Computed values

Task: estimate the r2SCAN meta-GGA result for Mg3CdHg4Se8 (space group C2).
Answer: hole effective mass (harmonic mean over directions) 0.570 m_e

Q: What does GGA-PBEsol give for Ra$_{2}$Mg$_{2}$SbPH$_{2}$ (space group Pm)?
A: The hole effective mass (harmonic mean over directions) is 0.670 m_e and the ΔE$_{mix}$ vs. P3m1 RaMgPH and P3m1 RaMgSbH is 8.505 meV/atom.

Q: What does DFT-LDA give for Pb5S3Te2 (space group R-3m) (remark: doubtful)?
A: The hole effective mass (harmonic mean over directions) is 0.124 m_e.

Task: estimate the SOGGA result for LiCu2AgCl4 (space group I-4).
Answer: hole effective mass (harmonic mean over directions) 1.718 m_e, median photon energy hν for optical transitions 7.843 eV and ΔE$_{mix}$ vs. I-42m LiAg$_{3}$Cl$_{4}$ and I-42m LiCu$_{3}$Cl$_{4}$ 2.878 meV/atom